ZrPdIn [P63/mmc, #194]; vdW-DF3-opt2; V/N 19 Å³/atom
Mg6S2Te3Se [P1, #1]; PBEsol; V/N 28 Å³/atom